{"compound": "clean β-Si3N4(0001) surface", "system": "surface Si atom (bonded to 3 N, and to Mo of the adsorbate; 0.1 Å below the adsorbate-free surface's top heavy atom) beside reacted Mo(CO)6 (split into C5MoO5 (on N and Si) and CO (on N and Si)), adsorbed at a surface density of 0.67 × 10¹⁴ per cm²", "method": "PBEsol ΔSCF on r²SCAN+rVV10 geometries", "remark": "its lab check passed, but had no case like this; the surface is metastable, as it has a lower form; other products may be lower", "EB(Si 2p3/2) (adsorbate-free surface E_vac = 0, calibrated to one experimental line) [eV]": 106.29, "Si 2p3/2 chemical shift referenced to the substrate's own Si 2p3/2 line [eV]": -0.43}
{"compound": "dimerized Si(100) (2×1) with a monolayer of Cl, one on each dimer atom", "system": "surface Si atom (bonded to Cl and 2 Si, and to F of the adsorbate; 1.9 Å below the adsorbate-free surface's top heavy atom; one of 2 alike) beside reacted SF4 (split into F2S (with no bond to the surface) and 2 × F (on Si)), adsorbed at a surface density of 0.85 × 10¹⁴ per cm²", "method": "r²SCAN ΔSCF on r²SCAN+rVV10 geometries", "remark": "its lab check passed, but had no case like this; other products may be lower", "EB(Si 2p3/2) (adsorbate-free surface E_vac = 0, calibrated to one experimental line) [eV]": 106.94, "Si 2p3/2 chemical shift referenced to the substrate's own Si 2p3/2 line [eV]": 2.02, "initial-state part of BE(Si 2p3/2) − BE(substrate Si 2p3/2) [eV]": 1.35, "Si 2p3/2 XPS shift due to final-state effects, measured from the substrate's own peak [eV]": 0.67}